Simulation summary

Q: What does r2SCAN give for C on O's site in monoclinic HfO2 (P21/c) (on the O site with 4 Hf neighbours at a mean 2.20 Å, net spin 1 μB at charge -1 and 0 μB at charge -2) (remark: one charge is never the lowest (negative U); this method missed its lab check)?
A: The (-/2-) level relative to the valence band maximum is 2.27 eV and the (-/2-) level's depth below the conduction band minimum is 2.32 eV.

Task: estimate the r2SCAN+rVV10 + SOC result for a vacancy of S beside a vacancy of S across the layer in free-standing monolayer 1T-ZrS2 (remark: a shallow level, mostly set by the cell's size; depends on the cell's size; such values missed their lab check).
Answer: (2+/+) level relative to the valence band maximum 0.97 eV, (2+/+) level's depth below the conduction band minimum 0.53 eV and ε(+2/+1) vs. vacuum -5.79 eV

Task: estimate the HSE06 result for a beryllium-site vacancy (V_Be) in wurtzite beryllium oxide (P6_3mc, no. 186) (minimum-energy configuration at every charge state) (remark: not checked against measurements).
Answer: (-/2-) level relative to the valence band maximum 2.41 eV, pressure coefficient of ε(-1/-2) − EV 12 meV/GPa and pressure derivative of the (-1/-2) level depth below the conduction-band minimum 38 meV/GPa

Task: estimate the DD-r2SCAN result for Os on Si's site in 4H-SiC (P63mc) (on the hexagonal site of Si, net spin 0 μB at charge 0 and 1 μB at charge -1).
Answer: (0/-) level relative to the valence band maximum 2.97 eV and (0/-) level's depth below the conduction band minimum 0.54 eV

Q: What does r2SCAN give for Hg on Ga's site in wurtzite GaN (P63mc) (net spin 1 μB at charge 0 and 0 μB at charge -1) (remark: this method missed its lab check)?
A: The (0/-) level relative to the valence band maximum is 0.38 eV and the (0/-) level's depth below the conduction band minimum is 1.99 eV.
In the lab, GaN (P63mc) shows a defect level above the valence band of 0.41 eV (for Hg, acceptor). In the lab, GaN (wurtzite, P63mc) shows a defect level above the valence band of 0.41 eV (for Hg, acceptor, Ga site).

Task: estimate the HSE06 result for P on Zr's site in HfZrO4 (Cmmm) (remark: the host's gap may be too narrow; this method missed its lab check).
Answer: (+/-) level relative to the valence band maximum 3.59 eV and (+/-) level's depth below the conduction band minimum 1.72 eV

Task: estimate the DD-r2SCAN result for tungsten incorporated on the indium sublattice (W_In) in IGZO (P2/m, no. 10) (cation-ordered structure, lowest-energy configuration for each charge state) (remark: a doubtful state; its two charges lie on unlike sites or axes; not checked against measurements).
Answer: (3+/2+) level relative to the valence band maximum 2.37 eV, pressure coefficient of ε(+3/+2) − EV -43 meV/GPa and pressure derivative of the (+3/+2) level depth below the conduction-band minimum 66 meV/GPa

Q: What does HSE06 on r2SCAN geometries give for Li dissolved interstitially in a-SiCN:H with 21% H (mean of per-cell minimum-energy sites) (remark: not checked against measurements; the glass is a bond-switching model; the guest binds to a flaw of the glass in some cells; charge or spin leaves the guest in some cells)?
A: The (+/0) level relative to the valence band maximum is 2.15 eV.

Q: What does DD-RSH-CAM + a hydrogenic model with r2SCAN's band mass give for interstitial Li in 1T-HfS2 (P-3m1) (remark: a lower state may be missing; this method missed its lab check)?
A: The (+/0) level relative to the valence band maximum is 2.02 eV and the (+/0) level's depth below the conduction band minimum is 0.02 eV.

Task: estimate the r2SCAN with HSE06 band edges result for nickel incorporated on the silicon sublattice (Ni_Si) in ordered Ge0.25Si0.75 (P-4m2, no. 115) (ordered alloy, Wyckoff position 1c coordinated by 4 Si atoms at 2.36 Å on average) (remark: less sure for a partly filled d or f shell; this method missed its lab check).
Answer: (0/-) level relative to the valence band maximum 0.52 eV and (0/-) level's depth below the conduction band minimum 0.40 eV

Task: estimate the HSE06 result for a substitutional zirconium dopant (Zr_Si) in diamond cubic silicon (remark: not converged with the cell's size; less sure for a partly filled d or f shell).
Answer: (+/0) level relative to the valence band maximum 0.12 eV and (+/0) level's depth below the conduction band minimum 1.02 eV

Q: What does HSE06 give for arsenic incorporated on the oxygen sublattice (As_O) in ceria (CeO2) (Fm-3m, no. 225) (remark: r2SCAN misplaces the host's 4f levels; an unsure finite-size correction; the host's gap may be too narrow; not checked against measurements)?
A: The (7+/5+) level relative to the valence band maximum is 1.58 eV and the (7+/5+) level's depth below the conduction band minimum is 2.05 eV.

Task: estimate the dielectric-dependent range-separated hybrid r2SCAN result for substitutional defect Pb_Sn in an unsupported 1T-SnS2 sheet one monolayer thick (remark: the defect holds the carrier little better than the perfect sheet does; such values missed their lab check).
Answer: (2+/0) level relative to the valence band maximum 0.55 eV, (2+/0) level's depth below the conduction band minimum 3.03 eV and ε(+2/0) vs. vacuum -7.47 eV

Task: estimate the DD-RSH-CAM result for silicon incorporated on the oxygen sublattice (Si_O) in alpha-alumina (R-3c, no. 167) (remark: a charge may not be stable; the host's gap may be too wide).
Answer: (3+/2+) level relative to the valence band maximum 6.01 eV, (3+/2+) level's depth below the conduction band minimum 3.97 eV, (2+/+) level relative to the valence band maximum 6.11 eV, (2+/+) level's depth below the conduction band minimum 3.87 eV, (+/0) level relative to the valence band maximum 6.18 eV and (+/0) level's depth below the conduction band minimum 3.80 eV

Task: estimate the r2SCAN result for the tin-vacancy pair (Sn_Si–V_O) in quartz (silica) (P3_221, no. 154) (spin-polarized, total moment 1 μB at charge state -1 and 0 μB at charge state -2) (remark: the same atoms are lower as another defect; this method missed its lab check).
Answer: (-/2-) level relative to the valence band maximum 6.22 eV and (-/2-) level's depth below the conduction band minimum 0.38 eV

Q: What does r2SCAN with HSE06 band edges + a polaron self-interaction correction give for phosphorus at an interstitial site (P_i) in rutile titanium dioxide (P4_2/mnm, no. 136) (remark: a lower state may be missing; an unsure finite-size correction; the host's gap is unsure)?
A: The (5+/4+) level relative to the valence band maximum is 3.18 eV and the (5+/4+) level's depth below the conduction band minimum is 0.20 eV.

Q: What does G₀W₀@r2SCAN + r2SCAN relaxation energies give for lithium incorporated on the zirconium sublattice (Li_Zr) in baddeleyite (zirconia) (remark: a charge may not be stable; the host's gap may be too narrow; the carriers probably lie mostly on the host's atoms; not converged with the cell's size; not checked against measurements)?
A: The (+/0) level relative to the valence band maximum is 1.67 eV and the (0/-) level relative to the valence band maximum is 1.15 eV.

Task: estimate the dielectric-dependent range-separated hybrid r2SCAN result for free-standing 2H-MoSe2 monolayer with an adsorbed Li atom (remark: the defect holds the carrier little better than the perfect sheet does; a charge is only barely stable; such values missed their lab check).
Answer: (0/-) level relative to the valence band maximum 2.43 eV, (0/-) level's depth below the conduction band minimum 0.00 eV and ε(0/-1) vs. vacuum -3.55 eV

Task: estimate the r2SCAN+rVV10 result for substitutional defect Pd_Pt in an unsupported 1T-PtSe2 sheet one monolayer thick (remark: such values missed their lab check).
Answer: (0/-) level relative to the valence band maximum 1.70 eV, (0/-) level's depth below the conduction band minimum -0.13 eV and ε(0/-1) vs. vacuum -4.25 eV

Q: What does dielectric-dependent range-separated hybrid r2SCAN give for Sb_B–V_N complex in free-standing monolayer h-BN (remark: such values missed their lab check)?
A: The (+/0) level relative to the valence band maximum is 2.75 eV, the ε(+1/0) vs. vacuum is -5.10 eV, the (0/-) level relative to the valence band maximum is 4.96 eV and the ε(0/-1) vs. vacuum is -2.88 eV.

Task: estimate the r2SCAN+rVV10 with HSE06 band edges result for molybdenum incorporated on the indium sublattice (Mo_In) in zincblende indium phosphide (F-43m, no. 216) (remark: less sure for a partly filled d or f shell).
Answer: (+/0) level relative to the valence band maximum 1.06 eV and (+/0) level's depth below the conduction band minimum 0.36 eV

Task: estimate the dielectric-dependent range-separated hybrid r2SCAN result for Zn on Sn's site in free-standing monolayer SnSe (puckered) (remark: such values missed their lab check).
Answer: (0/2-) level relative to the valence band maximum 1.88 eV, (0/2-) level's depth below the conduction band minimum 0.31 eV and ε(0/-2) vs. vacuum -3.20 eV

Q: What does HSE06 give for iridium incorporated on the silicon sublattice (Ir_Si) in β-silicon nitride (P6_3/m, no. 176) (minimum-energy configuration at every charge state) (remark: not checked against measurements)?
A: The (+/0) level relative to the valence band maximum is 1.60 eV, the pressure coefficient of ε(+1/0) − EV is 3 meV/GPa and the pressure derivative of the (+1/0) level depth below the conduction-band minimum is 11 meV/GPa.

Task: estimate the DD-r2SCAN result for lead incorporated on the magnesium sublattice (Pb_Mg) in rocksalt magnesium oxide (minimum-energy configuration at every charge state) (remark: not checked against measurements).
Answer: (+/0) level relative to the valence band maximum 4.37 eV, pressure coefficient of ε(+1/0) − EV 31 meV/GPa and pressure derivative of the (+1/0) level depth below the conduction-band minimum 34 meV/GPa